Calculated properties

DFT (r2SCAN) gives a neutral N vacancy (site 6 of 6) in trigonal HfZr<sub>4</sub>TiN<sub>6</sub> (space group P3m1) (36-site supercell, all Δμ = 0 relative to the elemental phases) (remark: doubtful) an E<sub>form</sub> of 3.6 eV.
WC predicts that a neutral Li interstitial defect in triclinic V<sub>5</sub>O<sub>12</sub> (space group P1) (34-atom supercell, O-rich conditions) (remark: doubtful: it includes the strain energy of another functional's geometry) has an E<sub>form</sub> of -3.3 eV.
DFT (PBEsol) gives neutral Al on the Ga site (site 2 of 3) in monoclinic Ga<sub>3</sub>AlP<sub>2</sub>As<sub>2</sub> (space group Pm) (32-site supercell, all Δμ = 0 relative to the elemental phases) an E<sub>form</sub> of -0.3 eV.
TPSS predicts that a neutral Al-on-Nb antisite in YNb2Al4 (space group I4/mmm) (28-atom cell, from the pure elements) (remark: doubtful: it includes the strain energy of another functional's geometry) has an E<sub>form</sub> of 0.5 eV.
DFT (PBEsol) predicts that a neutral Nb vacancy in tetragonal NbRhAu (space group I4mm) (27-site supercell, all Δμ = 0 relative to the elemental phases) has an E<sub>form</sub> of 2.5 eV.
r2SCAN+D3(BJ)-ATM gives a neutral Al vacancy in Ca3Mg2Al (space group Cmmm) (36-atom cell, from the pure elements) (remark: doubtful) an E<sub>form</sub> of 0.8 eV.
DFT (r2SCAN) predicts that a neutral native Te interstitial in trigonal La<sub>3</sub>Bi<sub>2</sub>Te (space group P-3m1) (24-site supercell, all Δμ = 0 relative to the elemental phases) has an E<sub>form</sub> of 1.7 eV.
rVV10 predicts that a neutral S vacancy (next to 1 Mo and 2 Nb) in orthorhombic Nb<sub>2</sub>MoVS<sub>8</sub> (space group Pmm2) (24-site supercell, all Δμ = 0 relative to the elemental phases) has an E<sub>form</sub> of 2.9 eV.
BEEF-vdW predicts that a neutral Mo vacancy (next to 5 S and 1 Se) in monoclinic Mo<sub>2</sub>Re<sub>2</sub>S<sub>7</sub>Se (space group Pm) (24-site supercell, all Δμ = 0 relative to the elemental phases) (remark: doubtful: it includes the strain energy of another functional's geometry) has an E<sub>form</sub> of 3.9 eV.
DFT (r2SCAN) gives a neutral Pd vacancy (site 1 of 4) in Mg2TaPd9 (space group P4/mmm) (24-atom cell, from the pure elements) an E<sub>form</sub> of 1.9 eV.
SevenNet-0 (machine-learned potential) gives a neutral Mg vacancy (8-fold site) in tetragonal Mg<sub>3</sub>VRh<sub>4</sub> (space group P4/mmm) (32-site supercell, all Δμ = 0 relative to the elemental phases) an E<sub>form</sub> of 3.6 eV.
DFT (PBEsol) predicts that a neutral Zn vacancy in tetragonal Pd<sub>8</sub>Zn<sub>2</sub>P (space group P4/mmm) (44-site supercell, all Δμ = 0 relative to the elemental phases) has an E<sub>form</sub> of 2.9 eV.